Computed values

- Sc$_4$GaAl$_3$N$_8$ (space group Pm): mBJ calculated bandgap 1.65 eV
- ZrMoP2 (space group Imm2), +1.5% uniaxial strain along [001], other dimensions held: PBE mean density of states in a window of roughly ±0.2 eV centred on E$_F$ 0.295 states/eV per atom